First-principles data

- BTi2 (space group Fm-3m), (331)-oriented surface: r²SCAN specific surface energy 2.29 J/m^2
- CrB-type HfAl (space group Cmcm), (130) surface: r²SCAN specific surface energy 2.03 J/m^2
- Al2GeSe (space group Pna21), (010)-oriented surface: r²SCAN specific surface energy 0.66 J/m^2
- Ca7Mn8O48Si17 (space group P1), (010)-oriented surface: r²SCAN+U (remark: perhaps lowered by a distortion) specific surface energy 0.88 J/m^2
- Ag2Li4Mg2Na3SrTe8 (space group C2/m), (001)-oriented surface: r²SCAN specific surface energy 0.36 J/m^2
- H2N3OReW (space group Pm), (100)-oriented surface: r²SCAN+rVV10 (remark: may be polar) specific surface energy 3.96 J/m^2
- C2O7S (space group P21), (103)-oriented surface: r²SCAN+rVV10 specific surface energy 0.14 J/m^2
- Cu14MgO16 (space group P-1), (010)-oriented surface: r²SCAN+U+rVV10 specific surface energy 1.19 J/m^2
- N10Sc2Zr7 (space group Cmcm), (130)-oriented surface: r²SCAN specific surface energy 1.64 J/m^2
- AsNiTa (space group Pnma), (112)-oriented surface, NM calculation: r²SCAN specific surface energy 1.32 J/m^2
- As6GeOsRe2 (space group I4/mmm), (211)-oriented surface: r²SCAN+rVV10 specific surface energy 1.07 J/m^2
- Na3YBr6 (space group P21/c), (011) surface: r²SCAN specific surface energy 0.19 J/m^2
- Al2C3Li3Sc (space group Imm2), (501)-oriented surface: r²SCAN (remark: may be polar) specific surface energy 1.53 J/m^2
- Ge4Sn (space group I41/a), (231)-oriented surface: r²SCAN+rVV10 specific surface energy 1.13 J/m^2
- W2Al3Si (space group C2221), (110) surface: r²SCAN specific surface energy 2.14 J/m^2
- N4Zr3 (space group Fd-3m), (100)-oriented surface: r²SCAN (remark: may be polar) specific surface energy 2.42 J/m^2
- Na3SeS2 (space group P321), (01-11) surface: r²SCAN+rVV10 specific surface energy 0.44 J/m^2
- GaHf2NY (space group Cmcm), (011)-oriented surface: r²SCAN specific surface energy 1.71 J/m^2
- Co2Pt2N (space group I4/mmm), (101) surface: r²SCAN specific surface energy 1.66 J/m^2
- OsSTe (space group P213), (110)-oriented surface: r²SCAN specific surface energy 1.29 J/m^2
- CNTaZn (space group P3m1), (0001)-oriented surface: r²SCAN (remark: may be polar) specific surface energy 1.80 J/m^2
- W3Ni3C (space group Fd-3m), (211) surface, no spin: r²SCAN specific surface energy 2.93 J/m^2
- GaLaO4Sr (space group Cmcm), (001)-oriented surface: r²SCAN (remark: may be polar) specific surface energy 2.30 J/m^2
- PtTa4Zn2 (space group P6222), (11-22)-oriented surface: r²SCAN specific surface energy 2.49 J/m^2